DFT results

| Formula | Symmetry | System | Functional | Formation enthalpy [eV] |
|---|---|---|---|---|
| sodium manganese tin oxide Na₂MnSnO₄ | No. 10 | neutral vacancy on the manganese sublattice, 32-atom simulation cell, with respect to the elemental phases | DFT (r2SCAN) | 1.97 |